1. KLuBeTe$_3$ (space group Cmcm, no. 63): r2SCAN+rVV10 mean Bader charge (K) 0.81 e, mean Bader charge (Lu) 1.81 e, mean Bader charge (Be) 1.53 e, mean Bader charge (Te) -1.38 e
2. MnIrCuGa (space group F-43m): DFT (r2SCAN) mean Bader charge (Mn) 0.84 e, mean Bader charge (Ir) -1.36 e, mean Bader charge (Cu) 0.01 e, mean Bader charge (Ga) 0.52 e
3. Mg4Ag15In (space group P4/mmm): DFT (r2SCAN) mean Bader charge (Mg) 1.57 e, mean Bader charge (Ag) -0.45 e, mean Bader charge (In) 0.43 e
4. Sr$_3$Ag$_2$In$_3$ (space group Cmcm, no. 63): DFT (r2SCAN) mean Bader charge (Sr) 1.33 e, mean Bader charge (Ag) -0.90 e, mean Bader charge (In) -0.73 e
5. Rb$_3$PaSe$_8$ (space group I$\bar{4}$2m, no. 121): r2SCAN+rVV10 mean Bader charge (Rb) 0.83 e, mean Bader charge (Pa) 2.12 e, mean Bader charge (Se) -0.58 e
6. Pd$_8$InSb$_2$ (space group C2/m, no. 12): DFT (r2SCAN) mean Bader charge (Pd) -0.25 e, mean Bader charge (In) 0.79 e, mean Bader charge (Sb) 0.62 e
7. Ce$_2$ReC$_2$ (space group Pnma, no. 62): DFT (r2SCAN) mean Bader charge (Ce) 1.47 e, mean Bader charge (Re) 0.19 e, mean Bader charge (C) -1.56 e
8. MnFe$_3$Co$_4$ (space group P4/mmm, no. 123): DFT (r2SCAN) mean Bader charge (Mn) 0.46 e, mean Bader charge (Fe) 0.26 e, mean Bader charge (Co) -0.31 e
9. HfZr$_5$Al$_2$ (space group Pbam, no. 55): DFT (r2SCAN) mean Bader charge (Hf) 0.18 e, mean Bader charge (Zr) 0.45 e, mean Bader charge (Al) -1.21 e
10. Zn$_3$Co$_2$Fe$_{12}$O$_{24}$ (space group Imm2, no. 44): r2SCAN+U mean Bader charge (Zn) 1.36 e, mean Bader charge (Co) 1.62 e, mean Bader charge (Fe) 1.91 e, mean Bader charge (O) -1.26 e
11. Ti5Nb5As6 (space group Amm2): DFT (r2SCAN) mean Bader charge (Ti) 1.11 e, mean Bader charge (Nb) 0.75 e, mean Bader charge (As) -1.55 e
12. Mn(PO$_4$)(OH) (space group P$\bar{1}$, no. 2): r2SCAN+U mean Bader charge (Mn) 2.13 e, mean Bader charge (H) 0.64 e, mean Bader charge (P) 3.89 e, mean Bader charge (O) -1.33 e
13. Cu$_2$Ge (space group P$\bar{6}$2m, no. 189): DFT (r2SCAN) mean Bader charge (Cu) 0.10 e, mean Bader charge (Ge) -0.19 e
14. Fr$_2$TlYBr$_6$ (space group Fm$\bar{3}$m, no. 225): r2SCAN+rVV10 mean Bader charge (Fr) 0.89 e, mean Bader charge (Tl) 0.68 e, mean Bader charge (Y) 2.07 e, mean Bader charge (Br) -0.76 e
15. Ba$_3$Sr$_2$Pd$_3$ (space group Cm, no. 8): DFT (r2SCAN) mean Bader charge (Ba) 1.03 e, mean Bader charge (Sr) 1.07 e, mean Bader charge (Pd) -1.75 e
16. Fe$_5$Cr(PO$_4$)$_6$ (space group R3, no. 146): r2SCAN+U mean Bader charge (Fe) 2.04 e, mean Bader charge (Cr) 2.01 e, mean Bader charge (P) 3.90 e, mean Bader charge (O) -1.48 e
17. Hg$_2$ReO$_5$(OH) (space group Cm, no. 8): r2SCAN+rVV10 mean Bader charge (Hg) 1.10 e, mean Bader charge (Re) 2.91 e, mean Bader charge (O) -0.96 e, mean Bader charge (H) 0.64 e
18. Sc$_2$ZrIr$_3$ (space group Cmmm, no. 65): DFT (r2SCAN) mean Bader charge (Sc) 1.63 e, mean Bader charge (Zr) 1.77 e, mean Bader charge (Ir) -1.68 e
19. Mg$_4$NiAg (space group P4/mmm, no. 123): DFT (r2SCAN) mean Bader charge (Mg) 1.33 e, mean Bader charge (Ni) -2.99 e, mean Bader charge (Ag) -2.34 e
20. Ti$_6$Nb$_2$Bi (space group P2$_1$/m, no. 11): DFT (r2SCAN) mean Bader charge (Ti) 0.48 e, mean Bader charge (Nb) -0.76 e, mean Bader charge (Bi) -1.37 e
21. Hf$_6$MnSb$_2$ (space group P$\bar{6}$2m, no. 189): DFT (r2SCAN) mean Bader charge (Hf) 0.94 e, mean Bader charge (Mn) -1.93 e, mean Bader charge (Sb) -1.85 e
22. Sr$_2$CaTi$_3$O$_9$ (space group Fmm2, no. 42): DFT (r2SCAN) mean Bader charge (Sr) 1.62 e, mean Bader charge (Ca) 1.63 e, mean Bader charge (Ti) 2.34 e, mean Bader charge (O) -1.32 e
23. BaCo(SeO$_3$)$_2$ (space group C2/c, no. 15): r2SCAN+U mean Bader charge (Ba) 1.70 e, mean Bader charge (Co) 1.37 e, mean Bader charge (Se) 2.02 e, mean Bader charge (O) -1.19 e
24. Ra$_3$CoNb$_2$O$_9$ (space group P$\bar{3}$m1, no. 164): r2SCAN+U mean Bader charge (Ra) 1.63 e, mean Bader charge (Co) 1.43 e, mean Bader charge (Nb) 2.78 e, mean Bader charge (O) -1.32 e